Computed values

| Formula | Space group | Case | Theory | Result |
|---|---|---|---|---|
| pyrite-type Se2Zn | - | - | DFT (PBEsol) | min. optical phonon freq. at Γ (imag. as negative) 52.32 cm^-1; orientation-averaged phonon thermal conductivity at 300 K 1.605 W m⁻¹ K⁻¹; average lattice thermal conductivity of the isotopically pure crystal at 300 K 1.611 W m⁻¹ K⁻¹ |
| rhombohedral AsGa5PSb3 | R3m, #160 | -0.8% biaxial strain in the (10-10) plane | DFT (r2SCAN) | min. optical phonon freq. at Γ (imag. as negative) 37.13 cm^-1 |
| monoclinic InO6Rb3Tl2 | C2/m, #12 | - | DFT (PBEsol) | min. optical phonon freq. at Γ (imag. as negative) 71.60 cm^-1 |
| Hf3ZrN4 | Pmm2 | - | DFT (PBEsol) | min. optical phonon freq. at Γ (imag. as negative) 132.7 cm^-1; electron-phonon coupling strength λ 0.352; electron mean free path λ (300 K) 9.802 nm |